Simulation summary

crystal, case, method, remark, "EB(O 1s) (adsorbate-free surface E_vac = 0, calibrated to one experimental line) [eV]", ΔBE(O 1s) vs. the substrate peak [eV], ΔBE_initial(O 1s) vs. substrate peak [eV], final-state contribution to the O 1s core-level shift relative to the substrate peak [eV]
"hydroxylated α-cristobalite SiO2(101) (single silanols, 4.9 OH/nm²)", "surface O atom (bonded to H and Si, and to Hf of the adsorbate; 0.1 Å above the adsorbate-free surface's top heavy atom) beside the adsorbed product of the step Si-O-H* + HfCl4 → Si-O-HfCl3* + HCl (earlier: SiCl4 binds at O-H and loses Cl as HCl, then H2O replaces the grafted group's Cl with OH, releasing HCl (three times)), surface coverage 0.61 nm⁻²", r2SCAN ΔSCF on r2SCAN+rVV10 geometries, "its lab check passed, but had no case like this; the product may have lower forms", 539.37, 1.40, 1.33, 0.07